DFT results

Ge2InSbTe5 [#156], neutral missing Sb atom (v_Sb), 36-atom cell, from the pure elements
functional: optB88-vdW
remark: doubtful: it includes the strain energy of another functional's geometry
formation energy E_f: -0.07 eV

MoS2Te2W [#156], neutral missing Mo atom (v_Mo), 24-atom cell, from the pure elements
functional: SevenNet-l3i5 (machine-learned potential)
remark: doubtful: it includes the strain energy of another functional's geometry
formation energy E_f: 2.58 eV